Calculated properties

compound, space group, case, method, remark, surface energy σ [J m⁻²]
Ti2InN MAX phase(0001) surface, -, -, PBEsol, -, 1.96
TaPd6Ag(112) surface, P4/mmm, -, r²SCAN, -, 1.58
TiIrGe, Pnma, (101) surface, r²SCAN, -, 1.85
Cd4GeSe6(110) surface, Cc, -, r2SCAN+rVV10, -, 0.48
Nb3Mo(110) surface, Pm-3n, -, r²SCAN, -, 2.42
chalcopyrite silver indium telluride(101) surface, -, -, r²SCAN, -, 0.30
Ca23Hf4SnO32(100) surface, Amm2, -, r²SCAN, -, 0.76
AuBe8Ge7As16(114) surface, I-4, -, r²SCAN, -, 0.88
Ag2FeSnSe4(010) surface, Pmn2_1, -, r²SCAN, -, 0.17
Pd8Sn2As(112) surface, P4/mmm, -, LDA, -, 1.56
Pd8Ge2As(0001) surface, R-3c, -, r²SCAN, -, 1.21
calcium titanium phosphate(01-12) surface, R-3, -, r²SCAN, may be polar, 1.02
MgSnBi2(112) surface, I-42d, -, r2SCAN+rVV10, -, 0.47
Mg16HfTi7O32, C2, (001) surface, r²SCAN, -, 1.26
ScZr2Sb(212) surface, P4_2/mmc, -, PBEsol, -, 1.41
PdHf14ZrO32(01-2) surface, P1, -, r²SCAN, -, 1.52
BaGa3Sn(112) surface, I4mm, -, r²SCAN, -, 0.61
LaLu7Bi8O32(112) surface, I4, -, r²SCAN, may be polar, 1.10
Zr3CAs(021) surface, Cmcm, -, r²SCAN, -, 1.98
Pd5GaAl2(001) surface, I4/mmm, -, r²SCAN, -, 1.26
MnFe6Co5, Cmmm, (010) surface, r²SCAN, -, 2.65
Ta6NbW3(100) surface, P2_1/m, -, r²SCAN, -, 2.96
HfTi5C4(101) surface, C2/m, -, PBEsol, -, 2.19
Cu2HgGeSeS3(001) surface, Cm, -, r²SCAN, may be polar, 0.79